First-principles data

Ta-decorated Σ13 [001](320) symmetrical tilt boundary in fcc copper, substituting for Cu, 1.45 solute atoms per nm² / PBEsol + Landauer transport (remark: the same calculation in r2SCAN missed its lab check on pure metals' clean boundaries; may not be converged) / increase in resistance-area product over the clean boundary: 0.302 fΩ m² / specific resistance (resistance × area): 0.417 fΩ m² / mean reflection coefficient for electrons: 32.8 % / Landauer conductance divided by cross-sectional area: 0.7850 ×10¹⁵ S/m²
4H-silicon carbide, gallium substitutional on silicon paired with a titanium substitutional on silicon, 4H polytype, charge 0, spin 1/2, on the hexagonal site of Si and the quasi-cubic site of Si, about Cs symmetry, nucleus: C with 4 Si at 1.89 to 1.90 Å, 3.0 Å from the atom with the most spin, mean of 2 alike / DD-PBE0 on HSE06 geometries (remark: probably depends on the cell's size) / carbon-13 contact hyperfine coupling: 6.02 MHz / b(¹³C) (where A∥ = a + 2b): 8.42 MHz / site spin magnetisation (Voronoi-cell integration): 0.075 electrons